oxygen vacancy in TaN(001)/amorphous SiO2/TaN(001) capacitor stack with 4.0 nm⁻² of additional oxygen (5.8 Å from the electrode's outer plane at interface 2, in the amorphous SiO2, at a site bonded to 2 Si, 8.0×10¹³ per cm²) was studied in r2SCAN (remark: one site in one model), where its defect charge state with E_F aligned to the electrode Fermi level equals 0.00 e and its d_min(Si–Si) across the vacancy equals 2.34 Å.
an O vacancy in a stack of monoclinic HfO2(001) between TiN(111) electrodes (7.3 Å from the electrode's outer plane at interface 2, in the monoclinic HfO2, at a site bonded to 3 Hf, 6.3×10¹³ per cm²) was studied in r2SCAN (remark: one site in one model), where its defect charge state with E_F aligned to the electrode Fermi level equals 0.00 e, its Bader electron transfer from the defect to the electrode equals 0.03 and its d_min(Hf–Hf) across the vacancy equals 3.33 Å.